Q: What does HSE06 hybrid DFT give for W_{Cr} in Cr1 O4 Sc1 (I41/amd) (1 in 6) (remark: doubtful: the cell isn't fully relaxed)?
A: The DOS near EF (about ±0.4 eV) is 0.001 states/eV per atom, the net spin magnetic moment per cell is 6 Bohr magnetons and the maximum site-projected spin moment is 1.602 Bohr magnetons.